CCSD(T)//ωB97X-D3(BJ) predicts that electron-impact ion-pair formation from gas-phase GaFBr2 giving GaFBr⁺ and Br⁻ (remark: not checked against measurements) has a thermochemical threshold E_th(0 K) of 8.69 eV.

B2GP-PLYP-D3(BJ)//ωB97X-D3(BJ) predicts that the gas-phase dissociative ionization e⁻ + SiCl2(NEtMe) → SiCl2 + NEtMe⁺ (rearranged) + 2 e⁻ (remark: not checked against measurements) has a thermochemical threshold E_th(0 K) of 7.49 eV.